Calculated properties

[PBEsol ΔSCF on r2SCAN+rVV10 geometries] amorphous HfO2 with 6.7 F per nm², surface Hf atom (bonded to 3 O and 3 F, and to O of the adsorbate; 2.7 Å below the adsorbate-free surface's top heavy atom) beside intact adsorbed MoO2Cl2, coverage 0.84 per nm² (remark: its lab check passed, but had no case like this; one small patch, and a learned potential made the glass; the surface is metastable, as it has a lower form; its calibration, in a metal, may not carry over; at best metastable, as a reacted form is lower; less sure for a transition metal in a compound): Hf 4f7/2 binding energy (referenced to the vacuum level of the adsorbate-free surface, calibrated to one measured line) = 22.22 eV
[r2SCAN+rVV10] CoCp2 adsorbed on GaN(0001), with NH2 on three in four of the top Ga atoms and NH3 on the rest, coverage 0.95 per nm², intact (remark: the slab has an unscreened polarization field): sum of the net atomic Bader charges over the adsorbate = 0.02 e, E_vac(after adsorption) − E_vac(before adsorption) = -0.19 eV, absolute net spin population of the adsorbate from Hirshfeld analysis = 0.99 μB
[r2SCAN + Landauer transport] Ta at the symmetric Σ11 (332)[11̄0] tilt GB in face-centered cubic Cu, substituting for Cu, 0.83 solute atoms per nm² (remark: this method missed its lab check on pure metals' clean boundaries; may not be converged): excess specific resistance relative to the clean boundary = 0.152 fΩ m², area-specific resistance = 0.334 fΩ m², average electron reflection coefficient = 27.3 %, ballistic Landauer conductance per unit area = 0.8157 ×10¹⁵ S/m²
[harmonic transition-state theory on RPBE//rev-vdW-DF2] surface reaction HCOOH_ads → CHOH_ads + O_ads on Mo(321) with 6.3 × 10¹⁴ cm⁻² of preadsorbed Br, 1.11 nm² cell (remark: the reactant is unbound in this method, so this means little): log10 of the forward rate constant in s⁻¹ at 200 °C = 9.5, log10 of the forward rate constant in s⁻¹ at 300 °C = 10.2, log10 of the forward rate constant in s⁻¹ at 400 °C = 10.6
[binary-encounter-Bethe (BEB) theory on G0W0 levels//ωB97X-D3(BJ)] gaseous PMe2(SMe), name: (methanethiolato)dimethylphosphine (remark: not checked against measurements): electron collisional ionisation rate coefficient in a Maxwellian plasma with kT_e = 2 eV = 7.7e-16 m³/s, electron collisional ionisation rate coefficient in a Maxwellian plasma with kT_e = 3 eV = 5.2e-15 m³/s, electron collisional ionisation rate coefficient in a Maxwellian plasma with kT_e = 5 eV = 3e-14 m³/s, electron collisional ionisation rate coefficient in a Maxwellian plasma with kT_e = 10 eV = 1.4e-13 m³/s
[rev-vdW-DF2] reaction Cu(hfac)(cod)* → Cu(cyclo[CCH2CH2CHCHCH2CH2CH])(hfac)* + H* on Al-terminated θ-CuAl2(001) precovered with 15.9 Al per nm², 1.83 nm² cell, cod: 1,5-cyclooctadiene, hfac: hexafluoroacetylacetonate (remark: this method missed its lab check on clean surfaces' barriers; the surface itself rearranges): activation energy (Ea) relative to the adsorbed reactant state = 1.59 eV, apparent activation barrier, referenced to the gas-phase reactant = -1.32 eV
[CCSD(T) with measured sublimation enthalpies] reaction Ni(Me-amd)2(g) + BH3(g) → Ni(s) + BH2N(C(CH3)(NCH3))(CH3)(g) + HMe-amd(g), HMe-amd: N,N'-dimethylacetamidine, Me-amd: N,N'-dimethylacetamidinate: reaction enthalpy ΔH at T = 298 K = -2.15 eV
[PBE0-D3(BJ)//ωB97X-D3(BJ)] the gas-phase ligand exchange Pt(CH3)3Cp + AlCl3 → Pt(CH3)3Cl + AlCpCl2 (remark: not checked against measurements): reaction enthalpy ΔHr (298 K) = 85.5 kJ mol⁻¹
[LAK on r2SCAN geometries] W-doped InGaZnO₄ (R3m, 4% of Zn sites, 4.9×10²⁰ cm⁻³), crystal with Ga and Zn in separate layers, periodic array of neutral dopants, at the undoped r2SCAN lattice, site symmetry 3m, no spin-orbit coupling (remark: not checked against measurements; one dopant per cell can't show mixed charge states): free-electron-to-donor ratio n/ND = 2
[DFT-r2SCAN] Ni2Si [Pnma], In migration by the vacancy mechanism, on Ni's site, paired with a vacancy of Ni, axes b < a < c, rich limits set by the pure elements or spontaneous vacancies, ignoring other compounds (remark: this method missed its lab check; diffusion in real samples may be far faster): activation energy of diffusion with equilibrium vacancies, Ni-rich = 2.19 eV, activation energy of diffusion with equilibrium vacancies, Si-rich = 1.40 eV
[PBEsol ΔSCF on r2SCAN geometries] cubic Y2O3 [Ia-3], Ge on Y's site next to Hf on Y's site, charge 0, on the Y site with 6 O at 2.28 Å and the Y site with 6 O at 2.25 to 2.33 Å, atom: Hf with 6 O at 2.00 to 2.28 Å, part of the defect (remark: such values missed their lab check, which had only other elements; the frozen core may make Hf's shifts 10 to 20% too large): Hf 4f core-level shift with respect to Hf_Y in the +1 charge state = -0.63 eV
[harmonic transition-state theory on RPBE//rev-vdW-DF2] reaction Ru(EtCp)2* → Ru(EtCp)* + (EtCp)* on Al-terminated RuAl(100) precovered with 6.2 CH3 per nm², 1.61 nm² cell (remark: only an estimate, as no saddle converged; may be too fast, as any rise to the separated fragments isn't counted): log10 of the probability of reaction per impinging gas molecule at 300 °C, provided the layer does not block it = -43.9
[transition-state theory on ωB97M-V//r2SCAN+rVV10] bare β-Si3N4(0001), reaction SiCl3* → SiCl2* + Cl* (further dissociation; following Si2Cl6 → SiCl3* + SiCl3*; the grafted Si is bonded to one N of the surface; SiCl3 = trichlorosilyl), 1.50 nm² cell (remark: not checked against measurements; the starting surface has a lower form): log10[k(100 °C)/s⁻¹] = 3.9, log10[k(200 °C)/s⁻¹] = 5.7, log10[k(300 °C)/s⁻¹] = 6.9, log10[k(400 °C)/s⁻¹] = 7.8
[ωB97X-D3(BJ)] gaseous SeMe(OSiMe3)⁻, doublet, anion of: methyl(trimethylsiloxo)selenium: r(Se-C) (center to ligand) = 1.937 Å, R_Se–O = 2.456 Å, bond angle ∠(C–Se–O) = 81 deg
[r2SCAN+rVV10] initially bare anatase TiO2(001), after replacing 10.9 O per nm² by S, 1.28 nm² cell (remark: a rebuilt layer, which a real surface needn't reach; the starting surface has a lower form): average Bader charge on added S atoms coordinated to 2 Ti = -0.88 e, r(S-Ti), average bond length for added S atoms bonded to 2 Ti = 2.306 Å
[r2SCAN ΔSCF on HSE06 geometries] HfO₂/SiO₂ on s-Si₀.₇₅Ge₀.₂₅(001) (pseudomorphic to Si), Si atom (bonded to 1 H at 1.48 Å, 2 Si at 2.34 to 2.36 Å and 1 Ge at 2.39 Å; bonded to the added H; 1.5 Å into the Si0.75Ge0.25 from the Si0.75Ge0.25/SiO2 interface at the channel's upper face) at a Si vacancy with added 3 H (charge +1; 2.9 Å into the Si0.75Ge0.25 from the Si0.75Ge0.25/SiO2 interface at the channel's upper face) in a stack (remark: atoms' shifts narrowly missed their lab check; one small model of the interface; the alloy is an ordered stand-in; the frozen core made Si's shifts 12% too large in test molecules): EB(Si 2p) − ⟨EB⟩(Si 2p inside defect-free Si₀.₇₅Ge₀.₂₅) = -0.07 eV